First-principles data

CaLa3Rh [Pm-3m]; r2SCAN; shear modulus: 11.4 GPa; Young's modulus: 31.1 GPa; Poisson ratio: 0.36; density: 4.98 g/cm³; hydrostatic bulk modulus: 37.3 GPa; universal anisotropy index: 0.00
S4SnTi [P2/m]; r2SCAN+rVV10; shear modulus: 22.5 GPa; Young's modulus: 56.0 GPa; Poisson ratio: 0.25; density: 3.81 g/cm³; hydrostatic bulk modulus: 26.6 GPa; universal anisotropy index: 4.7
ZrTi2Ni3PdAs4 [Pm]; r2SCAN; shear modulus: 67.8 GPa; Young's modulus: 176 GPa; Poisson ratio: 0.30; density: 7.46 g/cm³; hydrostatic bulk modulus: 144 GPa; universal anisotropy index: 0.12
Ca2Pt [P-62m]; r2SCAN; shear modulus: 20.9 GPa; Young's modulus: 55.2 GPa; Poisson ratio: 0.32; density: 5.92 g/cm³; hydrostatic bulk modulus: 51.0 GPa; universal anisotropy index: 0.44
Se4Zr3 [P63/m]; r2SCAN+rVV10; shear modulus: 37.7 GPa; Young's modulus: 94.5 GPa; Poisson ratio: 0.25; density: 5.57 g/cm³; hydrostatic bulk modulus: 63.8 GPa; universal anisotropy index: 0.31
Cs2IrOCl5 [Cmcm]; r2SCAN+rVV10; shear modulus: 9.2 GPa; Young's modulus: 23.8 GPa; Poisson ratio: 0.29; density: 4.39 g/cm³; hydrostatic bulk modulus: 19.1 GPa; universal anisotropy index: 0.43
ordered Hf0.75Ti0.25Se2 [R-3m]; r2SCAN+rVV10; shear modulus: 18.4 GPa; Young's modulus: 46.8 GPa; Poisson ratio: 0.27; density: 6.69 g/cm³; hydrostatic bulk modulus: 27.6 GPa; universal anisotropy index: 9.7
O7Si2SrTi [C2]; r2SCAN; shear modulus: 74.1 GPa; Young's modulus: 190 GPa; Poisson ratio: 0.28; density: 3.86 g/cm³; hydrostatic bulk modulus: 141 GPa; universal anisotropy index: 0.94
AuY3Zn [Cmcm]; r2SCAN; shear modulus: 31.2 GPa; Young's modulus: 80.8 GPa; Poisson ratio: 0.30; density: 7.02 g/cm³; hydrostatic bulk modulus: 65.6 GPa; universal anisotropy index: 0.36
C17H22N2O2 [P1]; r2SCAN+rVV10; shear modulus: 6.5 GPa; Young's modulus: 17.1 GPa; Poisson ratio: 0.32; density: 1.34 g/cm³; hydrostatic bulk modulus: 15.5 GPa; universal anisotropy index: 2.4
BSZr2 MAX phase; r2SCAN; shear modulus: 108 GPa; Young's modulus: 260 GPa; Poisson ratio: 0.21; density: 5.65 g/cm³; hydrostatic bulk modulus: 148 GPa; universal anisotropy index: 0.04
VO(SeO3)·H2O [P-1]; r2SCAN+U+rVV10; shear modulus: 29.9 GPa; Young's modulus: 74.5 GPa; Poisson ratio: 0.25; density: 3.66 g/cm³; hydrostatic bulk modulus: 42.4 GPa; universal anisotropy index: 3.5; vs measured: VOSeO3(H2O) (phase not stated): density = 3.506 g/cm³ (298 K)